Simulation summary

r2SCAN shifted to the HSE06 gap run on InSbF6 (space group C2/m) finished: photon energy hν at the 1 per micron onset of direct absorption = 4.86 eV, theoretical onset energy in excess of the band gap Eg = 0.59 eV, photon energy hν at the 10 per micron onset of direct absorption = 4.89 eV, coefficient of direct absorption for 589 nm light = 0.00 per μm, ideal solar cell efficiency η (thickness L = 0.5 μm, direct absorption) = 0.0 %
r2SCAN run on CaPdSi (calcium palladium silicide) (space group Pnma) finished: electron occupation of the 4d subshell per palladium atom = 9.4, centre of gravity of the occupied Pd 4d states with respect to the Fermi energy = -3.61 eV, electron occupation of the 3p subshell per silicon atom = 3.3, centre of gravity of the occupied Si 3p states with respect to the Fermi energy = -2.68 eV
r2SCAN run on HfZr3As2P2 (space group P3m1) finished: volume per atom = 19 Å³/atom
r2SCAN run on Mn3Sn2Se2 (manganese tin selenide) (space group R-3m) finished: electric field gradient Vzz at Mn = -4.33 ×10²¹ V/m², Mn quadrupolar asymmetry parameter ηQ = 0.11, Mn quadrupolar coupling magnitude = 34.5 MHz, highest-frequency Mn NQR line = 10.3 MHz, electric field gradient Vzz at Se = 2.78 ×10²¹ V/m², Se quadrupolar asymmetry parameter ηQ = 0.69
r2SCAN run on Mg-Ni-In compound MgNi3In2 (space group Cmmm) finished: In quadrupolar coupling magnitude = 35.7 MHz, highest-frequency In NQR line = 5.95 MHz
r2SCAN run on Ba-La-Ag compound BaLaAg10 (space group Pmmm) finished: modulus of rigidity (G) = 21.8 GPa, Young's modulus of elasticity = 59.2 GPa, negative ratio of transverse to axial strain = 0.36, ρ_calc = 8.54 g/cm^3, K = 70.3 GPa, elastic anisotropy index Aᵁ = 0.11
r2SCAN run on Ti3NbN4 (titanium niobium nitride) (space group Pm-3m) finished: titanium 3d density of states at the Fermi energy per eV per titanium atom = 0.76, niobium 4d density of states at the Fermi energy per eV per niobium atom = 0.60, nitrogen 2p density of states at the Fermi energy per eV per nitrogen atom = 0.12
r2SCAN run on ScIr2Si4 (space group Pnma) finished: ΔHf = -0.8 eV atom⁻¹
r2SCAN run on Cr3GeC (space group Cmcm) (remark: metallic, and in good metals electrons carry most of the heat) finished: K/G = 1.48, longitudinal sound velocity = 6.26 km/s, sound velocity vT (shear mode) = 3.73 km/s, average acoustic velocity = 4.13 km/s, Debye temp. = 541 K, glass limit of κ_lat = 1.5 W m⁻¹ K⁻¹
r2SCAN run on Nb2Ru4Zn3 (space group P-3m1) finished: avg. Bader charge (Nb) = 1.26 e, avg. Bader charge (Ru) = -0.76 e, avg. Bader charge (Zn) = 0.17 e
HSE06 run on EuZnSbF (space group P4/nmm) finished: theoretical smallest direct band-gap energy Eg,dir = 0.54 eV
r2SCAN run on RhPd14Sb (space group Amm2), 121Sb Mössbauer spectrum finished: Sb isomer shift δ (vs. InSb) = 1.71 mm/s, signed quadrupole coupling constant (QCC) of Sb = 1.25 mm/s, electric field gradient Vzz at Sb = 2.85 ×10²¹ V/m², Sb quadrupolar asymmetry parameter ηQ = 0.97